HSE06-D3(BJ)//r2SCAN+rVV10 run on otherwise H-covered Si(110), reaction SiH3CH3(g) → SiH3* + CH3* (dissociative adsorption) at two bonded surface atoms (bare Si and bare Si), 1.25 nm² cell (remark: not checked against measurements) finished: precursor-state adsorption energy before reaction (negative = bound) = -0.62 eV, ΔE_rxn from the separated reactants to the product = -2.46 eV